Simulation summary

With r²SCAN+rVV10, we obtain for the etch step (*O)3SiF + PF3(g) → (*O)2SiF2 + *OPF2 (PF3 breaking the Si-O back bond) on amorphous SiO2 slab terminated with OH at an areal density of 4.1 nm⁻² (Si site with initial bond lengths Si-F 1.58 Å and Si-O 1.60, 1.61, 1.63 Å, breaking the 1.63 Å bond, 1.45 nm² cell) (remark: one patch of a glass that a learned potential made; one site of one small amorphous model; the reference surface relaxed to a lower form; the surface is metastable, as it has a lower form) a r(Si–F) (newly formed bond, product) of 1.58 Å and a r(O–P) (newly formed bond, product) of 1.61 Å. With r²SCAN+rVV10, we obtain for the etch step (*Si)2(*SiF)Si• + COF2(g) → (*Si)2(*SiF)SiF + COF(g) (the dangling bond taking F from COF2) on Si(100) 2×1 with both atoms of every dimer bearing one F (cell area 1.18 nm²) a length of the Si–F bond formed in the reaction, in the product geometry of 1.60 Å. Calculations on the etch step (*N)3SiF + HF(g) → (*N)2SiF2 + *NH (HF breaking the Si-N back bond, with a neighbouring group of the surface as the proton's relay) on non-crystalline Si3N4 with surface concentrations [NH2] = 4.3 nm⁻² and [NH] = 4.3 nm⁻² (Si site with initial bond lengths Si-F 1.61 Å and Si-N 1.74, 1.74, 1.75 Å, breaking the 1.74 Å bond, 1.16 nm² cell) with r²SCAN+rVV10 (remark: its edge-sharing tetrahedra may be unusually reactive; one patch of a glass that a learned potential made; one site of one small amorphous model; the surface is metastable, as it has a lower form) yield a r(Si–F) (newly formed bond, product) of 1.59 Å, a length of the new N-H bond in the product (shorter of two) of 1.02 Å and a length of the new N-H bond in the product (longer of two) of 1.02 Å.